Within RPBE ΔSCF on r²SCAN+rVV10 geometries, a surface Cu atom (bonded to 9 Cu, and to N of the adsorbate; 0.2 Å above the adsorbate-free surface's top heavy atom) beside intact adsorbed tBuNH2 on bare Cu(111) surface (coverage 1.14 per nm²) (remark: its lab check passed, but had no case like this) is found to have a core-level Cu 2p3/2 binding energy (from the Fermi level, calibrated to one measured line) of 932.52 eV and a core-level Cu 2p3/2 binding-energy shift (relative to the substrate's own line) of -0.29 eV.
an Ag atom dissolved interstitially in amorphous Al3O3N (charge 0, mean over cells' lowest sites) was studied in r2SCAN (remark: a learned potential made the glass), where its Bader charge of Ag equals 0.01 e and its net spin moment equals 1 μB.
Rh substituting for Si (Rh_Si) in β-silicon nitride (charge -1, spin 1, about C1 symmetry, nucleus: Si with 4 N at 1.68 to 1.77 Å, 2.85 Å from the atom with the most spin) was studied in DD-PBE0 on HSE06 geometries (remark: the isotropic part lacks core polarization), where its isotropic ²⁹Si hyperfine coupling a equals 4.44 MHz and its axial ²⁹Si hyperfine coupling b (A∥ = a + 2b) equals -0.73 MHz.
Within TASK on r²SCAN geometries, the P-4m2 phase of Si3Ge with bismuth substituted for 1.56% of its germanium atoms (1.9×10²⁰ dopants per cm³) (ordered alloy, periodic array of neutral dopants, at the undoped r2SCAN lattice, no spin-orbit coupling) (remark: the same calculation in HSE06 missed its lab check) is found to have a theoretical change in the band gap (undoped host with as many electrons in jellium) of -0.008 eV.
An O atom (bonded to 2 Ga and 2 Zn; 2.77 Å from the defect) at interstitial H (charge +1; as a hydroxyl; nearest metals Zn at 2.3 Å, Ga at 2.4 Å, Ga at 2.9 Å, Zn at 3.0 Å and Ga at 3.1 Å) in amorphous gallium-zinc oxide (2:1 Ga:Zn) was studied in HSE06 on r²SCAN geometries (remark: such values missed their lab check; a learned potential made the glass; includes a lasting rearrangement of the glass), where its quadrupole coupling C_Q of ¹⁷O equals 2.45 MHz.
Within LDA, a bilayer of ZrSSe (S-Zr-Se from the bottom) on GaSe in AbbA AcB stacking (sites lettered from the bottom, anions in capitals, strained to a common lattice) (remark: not checked against measurements) is found to have an energy relative to AbbA BaC stacking of 45.26 meV per unit cell, an interlayer spacing between the facing atomic planes of 3.538 Å and an electrostatic potential step (vacuum above minus below) of -280.0 mV.
Within HSE06 ΔSCF on r²SCAN geometries, an In atom (with a share of the trapped electrons; neighbours O at 2.12 and 2.22 Å; nearest metal Ga at 3.09 Å; 2.48 Å from the defect) at an O vacancy holding one H (charge -1; as H on metal; the missing O was bonded to 2 In and 1 Ga; nearest metals Ga at 1.9 Å, In at 2.3 Å, In at 2.5 Å, In at 3.6 Å and Ga at 3.7 Å) in amorphous indium-gallium oxide (1:1 In:Ga) (remark: not checked against measurements; a learned potential made the glass; it may ionize in a larger cell; metals trap two of the electrons, and in HSE06 such forms are almost never as stable as charge +1; without the cell's charged background, about 0.2 eV higher per unit of positive charge) is found to have a core-level In 3d binding-energy shift (relative to its element's mean in the defect-free film) of -0.95 eV.
Within HSE06 ΔSCF on r²SCAN+rVV10 geometries, an F atom (in F4S, which has no bond to the surface; bonded to S; F-S 1.75 Å; one of 2 alike) of reacted SF6 (split into F4S (with no bond to the surface) and 2 × F (on Si)) on Si(100)-(2×1):F with F–Si–Si–F dimers (coverage 0.85 per nm²) (remark: its lab check passed, but had no case like this; other products may be lower) is found to have a core-level F 1s binding energy (from the vacuum level of the adsorbate-free surface, calibrated to one measured line) of 691.03 eV.
Within HSE06 ΔSCF on r²SCAN geometries, Mg substituting for Si paired with F substituting for C (Mg_Si–F_C) in 4H-silicon carbide (P63mc, no. 186) (4H polytype, charge -1, on the C site with 4 Si at 1.89 Å and the Si site with 4 C at 1.89 to 1.90 Å, atom: C with 3 Si at 1.81 to 1.82 Å and 1 Mg at 2.06 Å, 2.1 Å from the defect) (remark: such values missed their lab check) is found to have a core-level C 1s binding-energy shift (relative to the same site in the perfect crystal) of -1.65 eV and a core-level C 1s binding-energy shift (relative to the mean over C's sites in the perfect crystal) of -1.62 eV.
the HI(a) → H(a) + I(a) dissociation step on the Co/Si-terminated CoSi2(110) facet was studied in rev-vdW-DF2, where its I-H distance in the transition state (breaking bond) equals 1.73 Å, its magnitude of the transition state's imaginary frequency (rigid slab) equals 365 cm-1, its net Bader charge on the adsorbate in the transition state equals 0.01 e and its zero-point correction to the forward barrier equals -0.06 eV.
Within r2SCAN, diamond:Te (Fd-3m host, 1.56% Te occupancy of the C sites, 2.8×10²¹ dopants per cm³) (periodic array of neutral dopants, at the undoped r2SCAN lattice, site symmetry 3m, no spin-orbit coupling) (remark: not checked against measurements; another form is close in energy, and other methods may prefer it; the conduction band edge is ill-defined) is found to have a shift on doping of the lowest level into which the conduction band edge splits of -0.846 eV, a spectral weight of the lowest level into which the conduction band edge splits of 32 %, a shift on doping of the second-lowest level into which the conduction band edge splits of -0.163 eV, a spectral weight of the second-lowest level into which the conduction band edge splits of 47 %, a shift on doping of the third-lowest level into which the conduction band edge splits of 0.203 eV and a spectral weight of the third-lowest level into which the conduction band edge splits of 14 %.
Interstitial Ni in α-Al2O3 (R-3c) (charge +3, spin 1/2, about Ci symmetry, nucleus: Al with 6 O at 1.82 to 2.06 Å, 3.72 Å from the atom with the most spin, mean of 2 alike) was studied in HSE06, where its quadrupole coupling eQVzz/h of ²⁷Al equals 3.26 MHz, its field-gradient asymmetry η equals 0.80, its net spin on the atom (in its Voronoi cell) equals 0.003 electrons, its net p spin on the atom (in its PAW sphere) equals 0.001 electrons and its net d spin on the atom (in its PAW sphere) equals 0.001 electrons.
Cd migration by the vacancy mechanism in RuSi (Pm-3m) (on Si's site, paired with a vacancy of Si) was studied in optB86b-vdW on r²SCAN geometries (remark: not checked against measurements; activation energies built on it missed their lab check), where its migration barrier (in all three dimensions) equals 2.00 eV and its top of the highest hop in which the guest moves (above the lowest guest-vacancy pair) equals 2.00 eV.
the gas-phase abstraction Rh(EtCp)(cod) + CH3 → Rh(cyclo[C(CH2CH2)CHCHCHCH])(cod) + CH4 (cod: 1,5-cyclooctadiene) was studied in r²SCAN-D4//ωB97X-D3(BJ) (remark: the same calculation in ωB97M-V missed its lab check on transition metals' reaction enthalpies), where its reaction enthalpy at 298 K equals -17.4 kJ/mol.
Within PBE0-D3(BJ)//ωB97X-D3(BJ), the gas-phase dissociation Pt(CO)2(NCMe) → Pt(CO)(NCMe) + CO (NCMe: acetonitrile) (remark: not checked against measurements) is found to have a bond dissociation energy at 0 K of 0.88 eV.
Within r²SCAN+rVV10//rev-vdW-DF2, the reaction MoO2Br2* → MoOBr2* + O* on Si-terminated tetragonal MoSi2(112) precovered with 16.9 Si per nm² (1.24 nm² cell) (remark: the same calculation in rev-vdW-DF2 missed its lab check on clean surfaces' barriers; the layer has a lower arrangement that the search missed; the barrier may be too high, as the path starts above the reactants' lowest state; the surface itself rearranges; counts from the reactant's rearranged layer; the top may be too high, as its layer is in a higher form than the reactant's) is found to have an energy of the transition state relative to the gas-phase reactant of -2.36 eV and an energy of the transition state less that on the clean surface, both relative to the gas of 0.96 eV.
Be on Ga's site next to a vacancy of Ga in beta-Ga2O3 (C2/m) (charge -1, spin 1/2, on the Ga site with 4 O at a mean 1.84 Å and the Ga site with 6 O at a mean 2.00 Å, about C1 symmetry, nucleus: Ga with 4 O at 1.80 to 1.97 Å, 2.78 Å from the atom with the most spin) was studied in DD-PBE0 on HSE06 geometries (remark: this charge is never the stable one; the ground state is unsure), where its quadrupole coupling eQVzz/h of ⁶⁹Ga equals 48.8 MHz and its net spin on the atom (in its Voronoi cell) equals -0.002 electrons.
Within PBEsol ΔSCF on r²SCAN+rVV10 geometries, an O atom (bonded to C, and to Hf of the surface; accepting an H bond from N) of intact adsorbed HCOOH on aminated m-HfO2(001) (3.8 μ-NH2 nm⁻², 3.8 μ-OH nm⁻²) (coverage 0.95 per nm²) (remark: not checked against measurements; the surface is metastable, as it has a lower form; at best metastable, as a reacted form is lower; less sure, as electrons probably drifted into a level that the hole pulls down) is found to have a core-level O 1s binding-energy shift (relative to O bonded to C in gaseous HCOOH) of -1.21 eV.
Within rev-vdW-DF2, gaseous Ag2(C10H19N2)2 (C10H19N2 has SMILES CC(C)(C)N=C1CCC(C)(C)[N-]1) (from the crystal with space group P21/c, 2 formula units per primitive cell) is found to have a lowest harmonic wavenumber of 10 cm-1.
Within harmonic transition-state theory on optB88-vdW//rev-vdW-DF2, Ru(acac)2(CO)2* → Ru(acac)(CO)2* + acac* on Ru(10-15) with 4.1 CH3 nm⁻² preadsorbed (1.69 nm² cell, acac: acetylacetonate) (remark: the same calculation in rev-vdW-DF2 missed its lab check on clean surfaces' barriers; any barrier to entering the layer is left out; DFT didn't follow the whole path; may be too fast, as any rise to the separated fragments isn't counted) is found to have a log10 of the reaction probability per collision from the gas (300 °C, if the layer doesn't block it) of 0.0.
Within PBEsol + Landauer transport, H at the Σ9 (114)[1-10] symmetric tilt grain boundary in fcc Ir (interstitial, 3.19 solute atoms per nm²) (remark: the same calculation in r2SCAN missed its lab check on pure metals' clean boundaries; a lower structure may exist; may not be converged) is found to have a specific resistance added to the clean boundary's of -0.041 fΩ m², a specific resistance of 0.503 fΩ m², a mean electron reflection probability of 50.9 % and a Landauer conductance per area of 1.013 ×10¹⁵ S/m².
Within PBEsol + Kubo-Greenwood, antisite mixing between the sublattices of titanium monosilicide (TiSi) (Pnma, no. 62) (long-range order parameter 0.90, where 1 is ordered and 0 random, begun with parallel moments, atoms at rest, averaged over directions) (remark: not checked against measurements; may be somewhat high, as the method gives the perfect crystal a resistivity too; the host has few or slow carriers, so it may be off severalfold; relaxed without spin) is found to have a residual resistivity of one spin channel alone (spin parallel to the starting moments) of 340 μΩ cm and a residual resistivity of one spin channel alone (spin antiparallel to the starting moments) of 330 μΩ cm.
interstitial fluorine just below the molybdenum (111) surface (the most weakly bound atom of an adsorbed layer of 5.8 F atoms/nm² (3 per cell), with the others left on the surface, most stable site up to 2.15 Å deep) was studied in rev-vdW-DF2, where its vibrational frequency of F in the fixed host (lowest of three modes) equals 162 cm⁻¹, its vibrational frequency of F in the fixed host (middle of three modes) equals 346 cm⁻¹ and its vibrational frequency of F in the fixed host (highest of three modes) equals 525 cm⁻¹.
Within rev-vdW-DF2, gaseous Ca(C11H21N2)2 (C11H21N2 has SMILES CC(=CC(C)=NC(C)C)[N-]C(C)C) (from the crystal with space group C2/c, 6 formula units per primitive cell) is found to have a dipole moment of 0.12 D and a mean Ca-N bond length of 2.357 Å.